First-principles data

| Compound | System | Functional | Remark | Result |
|---|---|---|---|---|
| parallel bilayer of GaSe-type AlS midway between AbbA BccB and AbbA CaaC stacking | registry given bottom first, anions in caps | HSE06-D3(BJ) on r²SCAN+rVV10 geometries | not checked against measurements; sensitive to the layer spacing, which this method didn't relax | ΔE vs. AbbA BccB stacking 15.83 meV per unit cell |
| a bilayer of GaSe-type In2SSe (S-In-In-Se from the bottom) in AbbA AbbA stacking | sites lettered from the bottom, anions in capitals | r²SCAN+rVV10 | not checked against measurements | ΔE vs. AbbA BccB stacking 85.23 meV per unit cell; interlayer distance between facing atomic planes 3.824 Å; Δφ (electrostatic potential in vacuum, above minus below) 371.6 mV |